DFT results

transition-state theory on RPBE with r2SCAN+rVV10's prefactor predicts that an In monomer at a close-packed step on Mo(110) (remark: the same calculation in r2SCAN+rVV10 missed its lab check on barriers; the prefactor is assumed, and may be tenfold off) has a rate constant k(25 °C) per path for descent of the step by the exchange mechanism of 1.1e-07 s⁻¹, a rate constant k(100 °C) per path for descent of the step by the exchange mechanism of 0.00080 s⁻¹, a rate constant k(250 °C) per path for descent of the step by the exchange mechanism of 20 s⁻¹ and a rate constant k(400 °C) per path for descent of the step by the exchange mechanism of 5600 s⁻¹.
transition-state theory on PBEsol predicts that an individual Zr adatom at the Hf(0001) B-step with triangular microfacets (remark: the same calculation in r2SCAN+rVV10 missed its lab check on barriers; the prefactor is assumed, and may be tenfold off) has a rate constant k(25 °C) per path for descent of the step by the exchange mechanism of 1.3e+10 s⁻¹ and a rate constant k(100 °C) per path for descent of the step by the exchange mechanism of 3.3e+10 s⁻¹.